Task: estimate the r2SCAN ΔSCF on r2SCAN+rVV10 geometries result for a surface O atom (bonded to H and Si, and to Hf of the adsorbate; level with the adsorbate-free surface's top heavy atom) beside the adsorbed product of the step O-Hf(C5H5)(NMe2)2* + H2O → O-Hf(NMe2)2(OH)* + CpH (earlier: HfCp(NMe2)3 binds at O-H and loses NMe2 as HNMe2) on α-cristobalite SiO2(101) with 4.9 single silanols per nm² (coverage 0.61 per nm²) (remark: its lab check passed, but had no case like this; the product may have lower forms).
Answer: EB(O 1s) (adsorbate-free surface E_vac = 0, calibrated to one experimental line) 539.34 eV, EB(O 1s) − EB(substrate O 1s) 1.37 eV, ΔBE_initial(O 1s) vs. substrate peak 1.18 eV and O 1s final-state shift vs. the substrate line 0.19 eV

Q: What does rev-vdW-DF2//r2SCAN+rVV10 give for the reaction Hf(OiPr)4 → Hf(OiPr)3* + OiPr* (Hf(OiPr)4 = tetraisopropoxohafnium) at a full inhibitor layer of butanethiol (bound by BuSH → C4H9S* + ½ H2; 6.1 per nm²) on bare copper(111) (1.48 nm² supercell) (remark: not checked against measurements; a structure isn't fully relaxed; a surface atom is drawn up, over an unknown barrier; from a constrained structure, not a true saddle; its electronic state is in doubt)?
A: The apparent activation energy relative to the separated reactants is 3.59 eV, the surface reaction barrier starting from the adsorbed state is 4.24 eV and the TS energy on the inhibited surface relative to that on the uninhibited surface, each at its best site is 4.39 eV.

Task: estimate the HSE06 on r2SCAN geometries result for an In atom (neighbours O at 2.08, 2.15, 2.18 and 2.38 Å; nearest metal Ga at 2.99 Å; 1.13 Å from the defect) with the most spin in its sphere at an O vacancy (charge +1; the missing O was bonded to 2 In and 1 Ga; nearest metals In at 1.1 Å, In at 2.4 Å, Ga at 2.9 Å, Ga at 3.3 Å and Zn at 3.7 Å) in non-crystalline InGaZnO4 formed by cooling at 270 kelvin per picosecond (remark: not checked against measurements; a learned potential made the glass; the structure isn't a minimum in HSE06; this method's Ga and In couplings were 30 to 70% too small in two measured radicals; the isotropic part lacks core polarization; this form is never the stable one in HSE06).
Answer: isotropic hyperfine parameter a for In-115 3365 MHz, ¹¹⁵In hyperfine interaction along the principal axis of weakest coupling 3299 MHz, ¹¹⁵In hyperfine interaction along the principal axis of second-strongest coupling 3303 MHz and A_max(¹¹⁵In) (hyperfine principal value of largest magnitude) 3494 MHz

Task: estimate the DFT-r2SCAN result for an O atom (bonded to 2 Ga and 1 Zn; 2.53 Å from the defect) at an O vacancy holding one H (charge +1; as H on metal; the missing O was bonded to 3 In and 1 Ga; nearest metals In at 2.1 Å, Ga at 2.2 Å, In at 2.3 Å, In at 2.7 Å and Zn at 3.0 Å) in amorphous indium gallium zinc oxide with an atomic ratio of In:Ga:Zn = 4:1:1 (remark: such values missed their lab check; a learned potential made the glass).
Answer: nuclear quadrupole coupling constant C_Q of ¹⁷O 4.79 MHz and EFG tensor asymmetry 0.47

Q: What does HSE06 ΔSCF on r2SCAN geometries give for an In atom (with a share of the trapped electrons; neighbours O at 2.12, 2.14 and 2.16 Å; H at 2.11 Å; nearest metal In at 2.83 Å; 2.11 Å from the defect) at an O vacancy holding one H (charge -1; as H on metal; the missing O was bonded to 2 In and 1 Ga; nearest metals Ga at 1.7 Å, In at 2.3 Å, In at 2.4 Å, Ga at 3.1 Å and In at 3.2 Å) in amorphous In-Ga mixed oxide with a molar In-to-Ga ratio of 1:1 (remark: not checked against measurements; a learned potential made the glass; metals trap two of the electrons, and in HSE06 such forms are almost never as stable as charge +1; without the cell's charged background, about 0.2 eV higher per unit of positive charge)?
A: The ΔBE(In 3d) relative to the In mean in the defect-free film is -0.17 eV.

Q: What does scalar-relativistic Hartree-Fock give for an isolated pair of neutral Cl and Ru atoms (lowest electronic state found, classical scattering by the repulsive part of the potential, by centre-of-mass energy) (remark: not checked against measurements)?
A: The cross section for momentum transfer at an energy of 100 eV is 3.82 Å², the cross section for momentum transfer at an energy of 300 eV is 2.38 Å², the cross section for momentum transfer at an energy of 1000 eV is 1.24 Å² and the cross section for momentum transfer at an energy of 3000 eV is 0.602 Å².

Q: What does HSE06 (partly with r2SCAN force constants) + T-matrix and Boltzmann transport give for H on Sb's site in zinc-blende GaSb (F-43m) (charge -2, H relaxed off the site, like an interstitial beside a vacancy, no free-carrier scattering, 1e20 defects/cm³) (remark: the same calculation in r2SCAN missed its lab check on dopants that give free carriers; the defect's scattering is probably a little low; from a small supercell, whose images affect the defect strongly; rough, as an atom is too loosely held to be harmonic)?
A: The lattice thermal conductivity suppression (1 − κL/κL,0) at 300 K is 78 % and the extra thermal resistivity at T = 300 K is 85 m K/kW.

Task: estimate the ωB97M-V/SMD//B3LYP-D4 result for Si-Si bond scission (Si cluster model: Si(SiH3)2(OH)-SiH3, etchant: HF + CH3COOH, solvent: water) (associative route in 1 M pre-associated etchant with 3 extra explicit solvent waters) (remark: this method missed its lab check).
Answer: G_rel of the reactant complex (RC) at 25 °C, with the infinitely separated reactants set to zero 27.0 kJ mol⁻¹, free energy of the Si–F bond-forming transition state TS1 relative to the isolated reactants at 25 °C 67.4 kJ mol⁻¹, ΔG(INT) vs. separated reactants (adduct, 25 °C) 57.2 kJ mol⁻¹, Gibbs free energy of TS2 (Si–Si cleavage and H transfer) relative to the separated reactants at 25 °C 86.7 kJ mol⁻¹ and Gibbs free energy of the product complex relative to the separated reactants at 25 °C -85.9 kJ mol⁻¹

Q: What does transition-state theory on HSE06-D3(BJ)//r2SCAN+rVV10 give for butyl(dimethylamino)dimethylsilane adsorbed on amorphous Si3N4 with 4.3 NH2 and 4.3 NH per nm² (2.33 nm² cell, gas at 10 Pa) (remark: not checked against measurements; one patch of a glass that a learned potential made; the slab has a lower form)?
A: The log10 of the equilibrium site occupancy (fraction of sites) by the intact molecule at 250 °C, neglecting reactions is -7.1.

Task: estimate the ωB97X-D3(BJ) result for the gas-phase reaction Zr(N(CH3)2)4 + cyclo[OSiH2OSiH2] → Zr(OSiH2OSiH2N(CH3)2)(N(CH3)2)3 (second reactant: a molecular model of a siloxane ring of two Si; surface modeled: silica).
Answer: internuclear separation of the reacting Zr–N bond in the first reactant 2.05 Å, MBO(Zr–N) for the reacting bond in the first reactant 0.90, Hirshfeld atomic charge on zirconium in reactant 1 0.67 e, length of the silicon–oxygen bond that reacts in the second reactant 1.68 Å, MBO(Si–O) for the reacting bond in the second reactant 1.06 and q(Si) (Hirshfeld, reacting atom of reactant 2) 0.5 e

Task: estimate the RPBE-D3//r2SCAN+rVV10 result for TiI4 on hydroxylated monoclinic HfO2(-111) with 2.3 terminal and 2.3 bridging OH per nm² (not dissociated, surface concentration 0.76E14 cm-2) (remark: not checked against measurements; a bond of the surface opens).
Answer: binding energy to the surface (negative if bound) -2.04 eV

Task: estimate the PBE0-D3(BJ)/SMD//B3LYP-D4 result for silicon–oxygen bond hydrolysis by H2O(l) in hydrogen silsesquioxane modeled as the SiH(OH)2–OSiH3 cluster (associative mechanism, in pure water, 3 extra water molecules treated explicitly) (remark: this method missed its lab check).
Answer: overall free-energy barrier ΔG‡ (25 °C, largest climb from the reactants or any earlier minimum) 75.4 kJ mol⁻¹ and base-10 logarithm of the per-bond Eyring rate (s⁻¹) in neat water at 25 °C -0.4

Q: What does r2SCAN-D4//PBE0-D3(BJ) give for the gas-phase reaction NbH5 + NH3 → NbH4(NH2) + H2 (remark: not checked against measurements)?
A: The ΔH_298K for the reaction is -148.9 kJ mol⁻¹.

Q: What does harmonic transition-state theory on rev-vdW-DF2 give for the reaction CHC* → CH* + C* on Si-terminated NiSi2(111) (remark: this method missed its lab check on barriers; the surface itself rearranges)?
A: The log₁₀ of the forward rate constant kf (s⁻¹) at 200 °C is -11.3, the log₁₀ of the forward rate constant kf (s⁻¹) at 300 °C is -7.1, the log₁₀ of the forward rate constant kf (s⁻¹) at 400 °C is -4.1 and the log10 of the reverse rate coefficient in s⁻¹ per surface site at 300 °C, for unit coverages of the reacting species is 4.5.

Task: estimate the PBE0-D3(BJ)//ωB97X-D3(BJ) result for the gas-phase electron-impact dissociative ionization e + FeI(CO)3 → FeI(CO)2⁺ + CO + 2e (remark: not checked against measurements; a ground state's spin is unsure).
Answer: thermodynamic threshold energy at 0 K 8.73 eV

Task: estimate the r2SCAN+rVV10 result for the etch step (*Si)3Si• + HF(g) → (*Si)3SiF + H(g) (the dangling bond taking F from HF) on Si(111), with one H on each top Si atom (1.15 nm² cell).
Answer: change in zero-point energy on adsorption, before reaction 0.03 eV and zero-point correction to ΔEr, non-interacting reactants to non-interacting products -0.18 eV